With HSEsol, we obtain for cubic Rb$_{3}$Sb an E$_{form}$ of -0.41 eV per atom.